DFT results

crystal & symmetry & case & functional & result \\
\hline
TaTiW2 & P42/mmc & - & M11-L & calculated band-gap energy 0.00 eV \\
Ca2Au2Ga3Al & Cm & uniaxially strained by +2.4% along [100] & r²SCAN & unit cell dimension a 10.58 Å; lattice parameter b 4.441 Å; c-axis length 6.783 Å; calculated density 7.405 g/cm³; average nearest-neighbor distance ⟨d_NN⟩ 2.736 Å; shortest bond length from Al to its first coordination sphere 2.626 Å \\